First-principles data

InAl2GaP3Sb (Pm) by BLYP (remark: doubtful: it includes the strain energy of another functional's geometry) → alloy formation enthalpy from the Pm parent compounds InGa3P3Sb and InAl3P3Sb 0.642 meV per atom
KAs2 (#12) by MACE-MPA-0 (machine-learned potential) → frequency of the lowest Γ-point optical mode (negative values denote imaginary frequencies) 32.90 cm-1
PtAu3 (P-6m2), (11-20) surface, 5.6 Å film by GGA-PBEsol → WF 5.17 eV
Sc2Ru3Al (#65), (010)-oriented surface, 13.1 Å film by HSE06 hybrid DFT → density of states within about 0.2 eV of the Fermi energy 0.496 states/eV per atom
Pd4AgO8 (#12) by HSE06 hybrid DFT (remark: doubtful: it includes the strain energy of another functional's geometry) → ΔH_f -0.17 eV atom⁻¹
SrMg2PtSi (#107), point defect Au_{Pt}, 1 in 5 by GGA-PBEsol → density of states within about 0.4 eV of the Fermi energy 0.435 states/eV per atom
HfZr7N4 (#156) by GGA-PBEsol → computed energy gap 0.00 eV
La2YLuO6 (#14), point defect Ti_{Lu}, 1 in 4 by r2SCAN+rVV10 → total spin moment m_s of the cell 1 Bohr magnetons, largest local spin magnetic moment μ_spin 0.696 Bohr magnetons
Ga3AlB4N8 (#156), point defect Si_{B} (site 2 of 4), 8.33% Si by r2SCAN meta-GGA → cell length a 2.891 angstrom, lattice parameter c 19.17 angstrom, mean nearest-neighbor distance d_NN of the dopant site 1.706 angstrom, ΔV/V (per-atom volumes) 2.023 %
Ag2AlF5, (010) film, about 14 Å thick (on the ordered crystal's own axes) by PBEsol+D3 → electron affinity χ 5.86 eV
W (Pm-3n), Sc substituting for W (12-fold site), 1 in 32 by r2SCAN+rVV10 → density of states within about 0.4 eV of the Fermi energy 0.461 states/eV per atom
CaRhN (#131), neutral point defect V_{N}, 24-atom cell by HSE06 hybrid DFT → density of states within about 0.4 eV of the Fermi energy 0.440 states/eV per atom
Ca6SeTeS4 (#5) by r2SCAN meta-GGA (remark: doubtful) → electron effective mass m* 0.41 m₀
Rb2KOCl (Cmcm), neutral Li interstitial, 30-atom cell, from the pure elements by r2SCAN meta-GGA → formation energy 0.34 eV
SiGe (#5) by HSE06 hybrid DFT → cell length a 12.40 angstrom, lattice parameter b 5.545 angstrom, lattice parameter c 8.773 angstrom, calculated density 3.919 g/cm3, mean nearest-neighbour (NN) spacing 2.380 angstrom, β angle of the conventional unit cell 135.0 degrees
YNbSe4 (I41/a) by PET-OMAD-S (machine-learned potential) → volume 25.3 Å³/atom